According to r2SCAN, Pt-site Zr (Zr_Pt) in L12-ordered CrPt3 (1-in-24 replacement) (remark: doubtful) has a net spin magnetic moment per cell of 25.74 μB.
At the r2SCAN+SOC level, monoclinic Sc6Ag5Bi (C2/m) shows an electronic density of states near the Fermi level (within about 0.4 eV) of 0.883 states/eV per atom.
At the r2SCAN level, triclinic CaAg11Zn (P-1) shows an a of 5.409 angstrom, a lattice constant b of 7.102 angstrom and a c lattice constant of 7.239 angstrom.
At the r2SCAN+rVV10 level, monoclinic TiCr2S6 (C2/m) shows an electronic density of states near the Fermi level (within about 0.4 eV) of 0.439 states/eV per atom, a DOS spin polarization near EF of 56.03 % and a largest single-site spin moment (m_max) of 2.716 μB.
According to DD-RSH-CAM, Y-site Ag (Ag_Y) in thortveitite-type YDS (16.7% Ag doping) (remark: doubtful) has a theoretical max. energy gap near EF of 4.386 eV.
According to MS1, CaCr2B6 (Immm) has an electronic density of states near the Fermi level (within about 0.4 eV) of 0.404 states/eV per atom.
At the HSE06 level, monoclinic La6Co2N (C2/m) shows an electronic density of states near the Fermi level (within about 0.2 eV) of 0.676 states/eV per atom.
According to PBEsol, the (11-20) surface of Zr2C (R-3m) (5.0 Å film) has an electronic density of states near the Fermi level (within about 0.2 eV) of 1.020 states/eV per atom.